Computed values

Zn₄Si in I-42m was studied in SOGGA, where its electronic DOS in a window of about ±0.2 eV centered on the Fermi energy equals 0.306 states/eV per atom, its intraband plasma frequency ωp (isotropic average) equals 7.111 eV, its in-plane Drude plasma frequency equals 7.184 eV, its intraband plasma energy for polarisation parallel to the c axis equals 6.962 eV, its ⟨ρλ⟩ (orientational average) equals 10.68 10⁻¹⁶ Ω m² and its product of resistivity and electron mean free path in the ab plane equals 10.61 10⁻¹⁶ Ω m². Within MS2, Be₂HgZn₃O₆ in P3m1 (remark: doubtful: it includes the strain energy of another functional's geometry) is found to have an enthalpy of formation of -1.57 eV/atom.